Calculations on Sr substituting for Nb in A15 Nb3Sn in Pm-3n (1 in 24) with MS-B86bl yield a density of states within about 0.4 eV of the Fermi energy of 1.021 states/eV per atom.